Simulation summary

- the gas-phase dissociation AlH2(NMe2)⁻ → AlH(NMe2)⁻ + H: ωB97M-V//ωB97X-D3(BJ) (remark: not checked against measurements; the ion is at best metastable) 0 K dissociation energy 2.45 eV
- gas-phase dissociation Mo(NtBu)(OH)2⁺ → Mo(OH)2⁺ + NtBu: ωB97M-V//ωB97X-D3(BJ) (remark: not checked against measurements) 0 K dissociation energy 5.00 eV
- gas-phase dissociation MoOCl(NMe2)⁺ → MoCl(NMe2) + O⁺: ωB97M-V//ωB97X-D3(BJ) (remark: not checked against measurements) 0 K dissociation energy 12.74 eV
- anion dissociation (InCl₂I⁻ → InCl₂ + I⁻, gas phase): ωB97M-V//ωB97X-D3(BJ) (remark: not checked against measurements) 0 K dissociation energy 2.06 eV
- the gas-phase dissociation SnMe3(CH2SiMe3)⁺ → SnMe3⁺ + CH2SiMe3: ωB97M-V//ωB97X-D3(BJ) (remark: not checked against measurements) 0 K dissociation energy 1.07 eV
- gas-phase dissociation W(NMe2)⁻ → W⁻ + NMe2: ωB97M-V//ωB97X-D3(BJ) (remark: not checked against measurements) 0 K dissociation energy 2.95 eV
- gas-phase dissociation MoCl2(PMe3)⁺ → MoCl(PMe3)⁺ + Cl: ωB97M-V//ωB97X-D3(BJ) (remark: not checked against measurements) 0 K dissociation energy 3.64 eV
- gas-phase elimination of the PF₃⁻ anion from RhH(PF₃)₃⁻ to leave RhH(PF₃)₂: ωB97M-V//ωB97X-D3(BJ) (remark: not checked against measurements) 0 K dissociation energy 3.96 eV
- the gas-phase dissociation ReBr5⁻ → ReBr4 + Br⁻: ωB97M-V//ωB97X-D3(BJ) (remark: not checked against measurements; far from the other functionals) 0 K dissociation energy 2.69 eV
- gas-phase dissociation LaHEt2⁺ (rearranged) → LaHEt + C2H5⁺: ωB97M-V//ωB97X-D3(BJ) (remark: not checked against measurements) 0 K dissociation energy 3.83 eV
- gas-phase dissociation TaMe4⁺ → TaMe3 + CH3⁺: ωB97M-V//ωB97X-D3(BJ) (remark: not checked against measurements; a ground state's spin is unsure; spin-contaminated) 0 K dissociation energy 7.09 eV
- the gas-phase dissociation AlCpCl⁻ (rearranged) → AlCl + Cp⁻: ωB97M-V//ωB97X-D3(BJ) (remark: not checked against measurements) 0 K dissociation energy 1.60 eV
- gas-phase dissociation SiH2=NH⁺ → SiHNH⁺ (rearranged) + H, parent molecule: silanimine: ωB97M-V//ωB97X-D3(BJ) (remark: not checked against measurements) 0 K dissociation energy 0.08 eV
- SiHFCl⁺ → H⁺ + SiFCl in the gas phase: ωB97M-V//ωB97X-D3(BJ) (remark: not checked against measurements) 0 K dissociation energy 7.24 eV
- gas-phase dissociation Co(allyl)⁻ → Co⁻ + allyl: ωB97M-V//ωB97X-D3(BJ) (remark: not checked against measurements; a ground state's spin is unsure) 0 K dissociation energy 1.61 eV
- gas-phase fragmentation of the TeCl⁻ anion to Te⁻ and atomic Cl: ωB97M-V//ωB97X-D3(BJ) (remark: not checked against measurements) 0 K dissociation energy 3.05 eV
- the gas-phase dissociation TeH(NCO)⁻ → TeH⁻ + NCO: ωB97M-V//ωB97X-D3(BJ) (remark: not checked against measurements) 0 K dissociation energy 2.01 eV
- gas-phase elimination of the NH₂⁻ anion from TaF(NH₂)⁻ to leave TaF: ωB97M-V//ωB97X-D3(BJ) (remark: not checked against measurements; a ground state's spin is unsure) 0 K dissociation energy 4.52 eV
- gas-phase unimolecular decomposition of the SiH₃(SH) cation to the SiH₃ cation and neutral SH: ωB97M-V//ωB97X-D3(BJ) (remark: not checked against measurements) 0 K dissociation energy 2.08 eV
- gas-phase dissociation ZrCpBr2⁻ → ZrCpBr⁻ + Br: ωB97M-V//ωB97X-D3(BJ) (remark: not checked against measurements; a ground state's spin is unsure) 0 K dissociation energy 4.79 eV
- Cl⁺ formation from NiCl⁺ by Ni loss in the gas phase: ωB97M-V//ωB97X-D3(BJ) (remark: not checked against measurements; the double hybrid and the other functionals disagree) 0 K dissociation energy 7.77 eV
- dissociation of gas-phase PbOF⁺ into PbF⁺ and O: ωB97M-V//ωB97X-D3(BJ) (remark: not checked against measurements; a ground state's spin is unsure) 0 K dissociation energy 0.44 eV
- IrO₂F₂⁺ → F⁺ + IrO₂F in the gas phase: ωB97M-V//ωB97X-D3(BJ) (remark: not checked against measurements; unsure, as CCSD(T) disagrees) 0 K dissociation energy 8.65 eV
- WBr₃⁻ formation by gas-phase elimination of atomic O from WOBr₃⁻: ωB97M-V//ωB97X-D3(BJ) (remark: not checked against measurements) 0 K dissociation energy 7.49 eV
- gas-phase dissociation Rh(NMe2)2⁺ → Rh(NMe2)⁺ + NMe2: ωB97M-V//ωB97X-D3(BJ) (remark: not checked against measurements; a ground state's spin is unsure; spin-contaminated) 0 K dissociation energy 2.47 eV
- gas-phase dissociation GaH2(OSiMe3)⁻ → GaH2⁻ + OSiMe3: ωB97M-V//ωB97X-D3(BJ) (remark: not checked against measurements) 0 K dissociation energy 3.95 eV
- the gas-phase dissociation Fe(CO)4(SMe2)⁺ → Fe(CO)3(SMe2)⁺ + CO: ωB97M-V//ωB97X-D3(BJ) (remark: not checked against measurements; far from the other functionals; the double hybrid and the other functionals disagree; a ground state's spin is unsure) 0 K dissociation energy 0.96 eV
- the gas-phase dissociation As(NMe2)2⁺ → As(NMe2) + NMe2⁺: ωB97M-V//ωB97X-D3(BJ) (remark: not checked against measurements; a ground state's spin is unsure; the ion is taken intact, though it has a lower isomer) 0 K dissociation energy 5.31 eV
- the gas-phase dissociation In(MeCp)⁺ → In + MeCp⁺: ωB97M-V//ωB97X-D3(BJ) (remark: not checked against measurements; a structure keeps a stray imaginary mode; a ground state's spin is unsure) 0 K dissociation energy 3.55 eV
- gas-phase dissociation Zn(CH2Ph)Cl⁺ → Zn(CH2Ph) + Cl⁺: ωB97M-V//ωB97X-D3(BJ) (remark: not checked against measurements) 0 K dissociation energy 9.40 eV
- the gas-phase dissociation GeCl3(OMe)⁺ → GeCl2(OMe) + Cl⁺: ωB97M-V//ωB97X-D3(BJ) (remark: not checked against measurements) 0 K dissociation energy 6.61 eV
- gas-phase dissociation TaCl4(OtBu)⁻ → TaCl3(OtBu)⁻ + Cl: ωB97M-V//ωB97X-D3(BJ) (remark: not checked against measurements; far from the other functionals; spin-contaminated) 0 K dissociation energy 4.46 eV